Computed values

Calculations on B substituting for C (site 1 of 2) in RuC4O4 [Ibam] (1 in 16) with rVV10 yield a substitution energy of -0.18 eV.